compound, space group, method, result
Cs4Ga3InSe8, "Cc, No. 9", "the study of doping limits (r2SCAN, against HSE06's band edges)", n-type doping limit below the CBM 0.01 eV
CdHgTe4Zn2, "I-4, No. 82", r2SCAN+rVV10, formation energy -0.43 eV/atom
O4Pd3Sr, "Pm-3n, No. 223", DFT (r2SCAN), shear modulus G 71 GPa; modulus of elasticity 187 GPa
HgCd3Zn2Te2Se4, Pm, r2SCAN+rVV10, formation energy -0.59 eV/atom